Within DFT-PBEsol, Va_As (q = 0) (site 2 of 3) in NbTa5As3P3 (#156) (calculated in a cell of 36 atoms) is found to have a density of electronic states g(E) within roughly 0.4 eV on either side of the Fermi level of 0.279 states/eV per atom.
Within DFT (LDA), AuCsSe2S (#15) (remark: doubtful: it includes the strain energy of another functional's geometry) is found to have a formation energy of -0.42 eV per atom.
The (001) surface of Ca6Mg5Al (Immm) (8.2 Å film) was studied in PBEsol+D3(BJ), where its density of electronic states g(E) within roughly 0.2 eV on either side of the Fermi level equals 0.901 states/eV per atom.
Within DFT-r2SCAN, the (100) surface of Pd7GaAs2 (I4/mmm) (7.9 Å film) is found to have a vacuum work function of 4.61 eV.
A film with its surfaces parallel to the (10-10) planes of AlMn2O6 (thickness ≈ 8 Å, indices referred to the ordered cell) was studied in DFT-r2SCAN, where its calculated bandgap equals 0.00 eV.
Au8Pd3 (#12) was studied in PET-MAD-S 1.6 (machine-learned potential), where its formation energy equals -0.08 eV per atom.
Within PET-MAD-S 1.6 (machine-learned potential), BaGeAs2 (I-42d) is found to have a frequency of the lowest Γ-point optical mode (negative values denote imaginary frequencies) of 59.58 cm^-1.
The (110) surface of Mg3ZrPt2 (Pmc21) (7.4 Å film) was studied in DFT-PBEsol, where its vacuum work function equals 3.77 eV.
Within DFT-r2SCAN, a neutral Ra interstitial in RaSrBr4 (R-3m) (24-atom cell, from the pure elements) is found to have a ΔE_f of 2.03 eV.
A (100) film of CuZn2Al (about 9 Å thick (on the ordered crystal's own axes), with Au for the outermost Al) was studied in DFT-HSE06 (remark: doubtful), where its density of electronic states g(E) within roughly 0.2 eV on either side of the Fermi level equals 0.238 states/eV per atom.
A neutral P vacancy (site 6 of 8) in In3Al5P8 (R3m) (48-atom cell, from the pure elements) was studied in DFT (LDA) (remark: doubtful: it includes the strain energy of another functional's geometry), where its ΔE_f equals 4.42 eV.
N substituting for O (5-fold site) in RbLiCrO4 (P63) (1 in 24) was studied in DFT-r2SCAN (remark: doubtful), where its ΔE_sub equals 5.12 eV.
SnAg4Sb(110) surface (#123) (10.5 Å slab) was studied in PET-OMAD-S (machine-learned potential), where its surface energy σ equals 0.46 J/m².
Ge_O (6-fold site) in hexagonal lanthanum sesquioxide (#164) (substitution level 1/18) was studied in DFT-HSE06, where its net spin magnetic moment per cell equals 2 Bohr magnetons and its largest atomic spin magnetic moment equals 0.676 Bohr magnetons.
Within DFT (LDA), an isolated sheet of stibnite diantimony trisulfide (#62) (layer count 2) is found to have an ionization potential (IP) of 5.40 eV.
Within SevenNet-l3i5 (machine-learned potential), Mn3Fe4 (I4mm) is found to have a G_H of 88.50 GPa, an aggregate Young's modulus Y (VRH) of 243.1 GPa, a C11 of 485.1 GPa, a C12 of 168.5 GPa, a C13 of 289.2 GPa and a C33 of 435.5 GPa.
A neutral Ca vacancy in CaY2HfP4 (P2/m) (32-atom cell, from the pure elements) was studied in SevenNet-0 (machine-learned potential), where its ΔE_f equals 4.23 eV.
Within optB86b-vdW, SnAg2Pd3(010) surface (#65) (18.4 Å slab) is found to have a density of electronic states g(E) within roughly 0.2 eV on either side of the Fermi level of 0.267 states/eV per atom.
Li2SrAsH (Cmcm) was studied in DFT-PBEsol, where its volume equals 16.8 Å³ per atom.
CdAg2GeTe4 (#82) was studied in B1WC (remark: doubtful), where its calculated largest energy gap near the Fermi level equals 0.734 eV.
Within N12-SX, CoSr3C3N3(0001) surface (#176) (5.3 Å slab) is found to have a calculated direct gap E_g,dir of 1.081 eV.
Within DFT-HSE06, Nb2Zr2C3 (#166) is found to have a density of electronic states g(E) within roughly 0.4 eV on either side of the Fermi level of 0.390 states/eV per atom.
Within DFT-PBEsol, Sn_Nb in FeNb3Zr2 (#166) (substitution level 1/12) is found to have a density of electronic states g(E) within roughly 0.4 eV on either side of the Fermi level of 0.898 states/eV per atom.
Within MACE-MPA-0+D3(BJ) (machine-learned potential), an isolated sheet of GaInSe2 (#12) (thickness 1 layer) is found to have an energy of cleavage of 0.29 J/m².